According to transition-state theory on rev-vdW-DF2//r²SCAN+rVV10, the reaction O-H* + HfCpCl3 → O-Hf(C5H5)Cl2* + HCl (HfCpCl3 = trichloro(cyclopentadienyl)hafnium) at a full inhibitor layer of aniline (bound by aniline + OH* → C6H6N* + H2O; 4.2 per nm²), less one molecule per cell, on a-HfO₂ with an OH site density of 6.7 sites/nm² (1.19 nm² supercell, gas pressure 10 Pa) (remark: not checked against measurements; from a constrained structure, not a true saddle; one patch of a glass that a learned potential made; the true top may be higher; with estimated vibrations) has a log10 of the rate constant of the reaction from the adsorbed state in s⁻¹ (250 °C) of 1.0.

According to transition-state theory on rev-vdW-DF2//r²SCAN+rVV10, bis(ethylcyclopentadienyl)ruthenium adsorbed on a full inhibitor layer of octylphosphonic acid (bound by OctPO3H2 → PC8H18O3* + ½ H2; 5.0 per nm²), less one molecule per cell, on TiN(100) (clean surface) (1.78 nm² supercell, gas pressure 10 Pa) (remark: not checked against measurements; its electronic state is in doubt; with estimated vibrations) has a log10 of the equilibrium fractional coverage by the intact molecule, ignoring reactions (250 °C) of -10.4.

According to rev-vdW-DF2//r²SCAN+rVV10, the reaction [C4H9S]* + HfCp(OMe)3 → OMe* + [C4H9S]Hf(C5H5)(OMe)2 (HfCp(OMe)3 = (cyclopentadienyl)trimethoxohafnium) at a full inhibitor layer of butanethiol (bound by BuSH → C4H9S* + ½ H2; 6.1 per nm²), less one molecule per cell, on bare Cu(111) (1.48 nm² cell) (remark: not checked against measurements) has a reaction energy (from the separated reactants to the separated products) of 1.67 eV.

At the transition-state theory on HSE06-D3(BJ)//r²SCAN+rVV10 level, the reaction O-H* + Ru(EtCp)2 → O-Ru(EtCp)* + EtCpH (Ru(EtCp)2 = bis(ethylcyclopentadienyl)ruthenium) at a full inhibitor layer of (dimethylamino)trimethylsilane (bound by SiMe3(NMe2) + H* → SiC3H9* + C2H7N; 2.5 per nm²), less one molecule per cell, on hydroxylated α-cristobalite SiO₂(101) (4.9 single silanols/nm²) (1.63 nm² supercell, gas pressure 10 Pa) (remark: not checked against measurements; the separated products may be too high; with estimated vibrations) shows a log10 of the rate constant of desorption of the gaseous product in s⁻¹ (250 °C) of 11.0.